r²SCAN predicts that a Ga atom (neighbours O at 1.85, 1.85, 1.86 and 1.93 Å; nearest metal Ga at 3.02 Å; 2.45 Å from the defect) at interstitial H (charge +1; as a hydroxyl; nearest metals Ga at 2.5 Å, Zn at 2.7 Å, In at 2.9 Å, Ga at 3.0 Å and In at 3.0 Å) in low-density non-crystalline InGaZnO4 (mass density 5.24 g/cm³) (remark: not checked against measurements; a learned potential made the glass; without the cell's charged background, about 0.2 eV higher per unit of positive charge; with the core hole its sign may differ) has a ΔE_B(Ga 1s, initial state) with respect to the pristine-film Ga average of 0.56 eV and an initial-state contribution to the Ga 1s binding energy shift, referenced to the same atom with no defect present of 0.52 eV.